Computed values

1. LiSiBO4 (I-4): DFT-r2SCAN formation energy from the elements -2.77 eV per atom
2. SrNbWTe5 (P1, no. 1): DFT-r2SCAN cell volume per atom 30.8 Å^3/atom